Calculated properties

MgAg5Zn2 (I4/mmm) was studied in r²SCAN-L (remark: doubtful: the k-mesh, or the interpolation on it, may be too coarse), where its mean density of states in a window of roughly ±0.2 eV centred on EF equals 0.299 states/eV per atom.
Within DFT-LDA, V2MoSn (Ama2) (remark: doubtful: the average over energy may be far from the value at the Fermi level itself, and can even change the other way) is found to have a mean density of states in a window of roughly ±0.2 eV centred on EF of 0.663 states/eV per atom.